Crystal  Symmetry  Case  Theory  Remark  Magnetic moment [μ_B/atom]
C14 Laves phase Fe$_2$Ti  -  -  WC  -  0.37
TiMn2  P63/mmc  +2.4% biaxial strain in the (0001) plane  PBE  doubtful  0.32